Q: What does r2SCAN give for layered hexagonal MgMoN2 (species: H2O, start: crystal)?
A: The negative of the reaction energy for H2O uptake is 1.80 eV per molecule and the first-step gravimetric H2O capacity is 12.2 %.